DFT results

[rev-vdW-DF2] a single Re adatom on bare rutile TiO2(110), unreacted with the surface (remark: the same calculation in r2SCAN+rVV10 missed its lab check; rests on an intact structure that is metastable against reacting with the surface; depends on the slab's thickness): binding energy relative to the free atom (positive = bound) = 3.21 eV
[RPBE] a single Pt adatom on bare C54-TiSi2(001), including any reaction with the surface (remark: the same calculation in r2SCAN+rVV10 missed its lab check; it reacts with the surface, and a lower structure may well be missing; the thin slab distorts; the surface is metastable, as it has a lower form): binding energy relative to the free atom (positive = bound) = 5.76 eV
[r²SCAN+rVV10] isolated Mg adatom on Ir(111), prior to any reaction with the substrate (remark: this method missed its lab check): binding energy relative to the free atom (positive = bound) = 2.99 eV
[rev-vdW-DF2] isolated Zn adatom on an h-BN monolayer, prior to any reaction with the substrate (remark: the same calculation in r2SCAN+rVV10 missed its lab check): binding energy relative to the free atom (positive = bound) = 0.12 eV
[r²SCAN+rVV10] Re_1 on clean InP(110), reactive adsorption included (remark: this method missed its lab check; it reacts with the surface, and a lower structure may well be missing): binding energy relative to the free atom (positive = bound) = 4.57 eV
[r²SCAN+rVV10] Sn_1 on clean NiAl(110), prior to any reaction with the substrate (remark: this method missed its lab check): binding energy relative to the free atom (positive = bound) = 3.87 eV
[r²SCAN+rVV10] single Zn adatom on 1L-MoSe2, prior to any reaction with the substrate (remark: this method missed its lab check): binding energy relative to the free atom (positive = bound) = 0.20 eV
[r²SCAN+rVV10] isolated Mg adatom on Ag(111), prior to any reaction with the substrate (remark: this method missed its lab check): binding energy relative to the free atom (positive = bound) = 1.53 eV